[SCAN+rVV10] Sc2IrAl (P4/mmm), neutral Al vacancy, 32-atom cell, from the pure elements (remark: doubtful: it includes the strain energy of another functional's geometry): energy of formation = 1.67 eV
[r2SCAN+rVV10] FeNb2O6 (C2/m), (010) surface, 7.5 Å film: net magnetic moment μ = 0.44 μB/atom
[PBEsol] Rb2MnBr4 (I4/mmm), Cs substituting for Rb, 1 in 8: calculated width of the largest electronic gap close to EF = 2.004 eV, calculated ε(lowest unoccupied) − ε(highest occupied) = 2.004 eV
[r2SCAN+D3(BJ)-ATM] trigonal TaSn₃S₇Se (P3m1), V_S× center (site 5 of 7), 36-atom supercell, elemental reference states: energy of formation = 1.91 eV
[MS-B86bl] hexagonal Ta₃InB₂ (P6₃/mmc), V_In× center, 36-atom supercell, elemental reference states (remark: doubtful: it includes the strain energy of another functional's geometry): energy of formation = 3.38 eV
[r2SCAN+SOC] tetragonal AuInSn (P4₂/mmc), Mg_Sn center, 1 out of 8 (remark: doubtful): substitutional energy = -1.05 eV
[r2SCAN] monoclinic CsAgTeS₃ (P2₁/c), Mg_Ag center, 1 out of 4 (remark: doubtful): substitutional energy = -1.73 eV
[r2SCAN+D3(BJ)] CdAt2 (R-3m), sheet, 4 layers: ionisation energy = 6.00 eV
[r2SCAN] rhombohedral SrCaNI (R3̄m) (remark: doubtful): direction-averaged hole mass mh (harmonic mean) = 3.401 m_0
[HSE06] PtIn₂, (101) slab, approximately 11 Å thick, with Ga on the outermost In sites (remark: doubtful): DOS near EF (about ±0.2 eV) = 0.386 states/eV per atom
[PBEsol] tetragonal Li₂MnSnSe₄ (I4̄), Sb_Mn center, 1 out of 4 (remark: doubtful: the moment doesn't fit the electron count, so bands are partly filled on this k-mesh): net spin magnetic moment per cell = 4.357 μ_B, highest spin magnetic moment among all atomic sites = 4.125 μ_B
[r2SCAN+SOC] tetragonal Hf₂Zn (I4/mmm), (1 0 0) face, thickness t = 9.6 Å: workfunction = 3.61 eV
[r2SCAN+SOC] orthorhombic Ti₄Pt₃NiGe₄ (Amm2), As_Ge center (next to 4 Pt), 1 out of 8: calculated width of the largest electronic gap close to EF = 0.730 eV, calculated ε(lowest unoccupied) − ε(highest occupied) = 0.000 eV
[PET-OMat-S (machine-learned potential)] In6N5As (P3m1), neutral In vacancy (site 6 of 6), 36-atom cell, from the pure elements: energy of formation = 4.58 eV
[PBEsol] monoclinic Ag₄Al₇ (C2/m), (1 0 0) face, thickness t = 9.1 Å: DOS near EF (about ±0.2 eV) = 0.326 states/eV per atom
[PBEsol] tetragonal RuCo₄Ni₂ (I4mm): unit cell dimension a = 2.505 angstrom, lattice constant c = 24.19 angstrom, crystallographic density Dx = 9.941 g/cm^3, ⟨dNN⟩ = 2.449 angstrom, shortest nearest-neighbor distance = 2.437 angstrom
[PET-OMat-S (machine-learned potential)] cubic MgIrCoAl (F4̄3m) (remark: without LO-TO splitting): maximum zone-center phonon frequency (no LO-TO splitting) = 354 1/cm
[HSE06] TiMo3Ga2C2 (P3m1), (11-20) surface, 4.5 Å film: workfunction = 3.86 eV
[r2SCAN] rhombohedral BaCaBiBr (R3̄m), (101̄1) face, thickness t = 9.0 Å: surface formation energy = 0.46 J/m²
[PBEsol] NbV2Mo3Si2 (C2): V/N = 14.0 Å³/atom
[PBEsol] orthorhombic Ir₆Rh₆TiAl₃ (Fmm2): incompressibility = 278 GPa
[PET-OMat-S (machine-learned potential)] tetragonal MnFe₂PtNi₂ (P4mm) (remark: not the ground state): V/N = 12.5 Å³/atom
[BEEF-vdW] monoclinic Ag₇Al (C2/m), Al_Ag× center (next to 12 Ag), 32-atom supercell, Ag-rich conditions (remark: doubtful: it includes the strain energy of another functional's geometry): energy of formation = -0.42 eV
[PBEsol] tetragonal NbPd₂ (I4/mmm), (1 0 0) face, thickness t = 5.0 Å: DOS near EF (about ±0.2 eV) = 0.748 states/eV per atom